{"formula": "ScCo3Al4 intermetallic", "sg": "Im-3m", "xc": "r2SCAN", "mass per unit volume [g/cm3]": 5.148, "avg. NN distance r_NN [angstrom]": 2.585, "lattice parameter a [angstrom]": 5.969, "mean Sc–neighbor distance (8 nearest neighbors) [angstrom]": 2.585, "mean Co–neighbor distance (8 nearest neighbors) [angstrom]": 2.585}
{"formula": "ScBi2O4Br", "sg": "P4/mmm", "xc": "r2SCAN", "mass per unit volume [g/cm3]": 7.651, "avg. NN distance r_NN [angstrom]": 2.374, "lattice parameter a [angstrom]": 3.782, "lattice parameter c [angstrom]": 9.208, "mean distance d_avg of the 8 nearest atoms from the Sc site [angstrom]": 2.280}
{"formula": "lead zinc sulfide (Pb4ZnS5)", "sg": "R-3m", "xc": "HSE06", "mass per unit volume [g/cm3]": 7.201, "avg. NN distance r_NN [angstrom]": 2.871, "lattice parameter a [angstrom]": 4.082, "lattice parameter c [angstrom]": 50.54, "mean distance d_avg of the 6 nearest atoms from the Zn site [angstrom]": 2.685}
{"formula": "Mg3Se2Te", "sg": "I-4m2", "xc": "PBEsol", "mass per unit volume [g/cm3]": 3.493, "avg. NN distance r_NN [angstrom]": 2.617, "lattice parameter a [angstrom]": 4.330, "lattice parameter c [angstrom]": 18.18, "mean distance d_avg of the 4 nearest atoms from the Mg site [angstrom]": 2.645}